[r²SCAN+U] Sr₂FeNbO₆ (strontium iron niobium oxide) in P2₁/c: mean Bader charge on strontium atoms = 1.63 e, mean Bader charge on iron atoms = 1.95 e, mean Bader charge on niobium atoms = 2.83 e, mean Bader charge on oxygen atoms = -1.34 e
[r2SCAN] intermetallic SrY₅Ag₆ in Cmmm: mean Bader charge on strontium atoms = 1.27 e, mean Bader charge on yttrium atoms = 1.58 e, mean Bader charge on silver atoms = -1.53 e
[r2SCAN] Ni₂₅Ge₉ (nickel germanide) in P3̄: mean Bader charge on nickel atoms = -0.05 e, mean Bader charge on germanium atoms = 0.14 e
[r2SCAN] intermetallic V₆W₅Mo in Immm: mean Bader charge on vanadium atoms = 0.72 e, mean Bader charge on tungsten atoms = -0.77 e, mean Bader charge on molybdenum atoms = -0.47 e